Calculated properties

With r2SCAN+U shifted to the HSE06 gap, we obtain for MnBa2O3 (No. 15) a long-wavelength refractive index of 2.01, an ε_inf of 4.05, an index of refraction at 589 nm of 2.07, a long-wavelength Δn of 0.027, a birefringence at 589 nm of 0.032 and an Abbe number of 22.
Calculations on CoBiF5 (No. 15) with r2SCAN+U shifted to the HSE06 gap yield a long-wavelength refractive index of 1.64, an ε_inf of 2.69, an index of refraction at 589 nm of 1.66, a long-wavelength Δn of 0.033, a birefringence at 589 nm of 0.037 and an Abbe number of 38.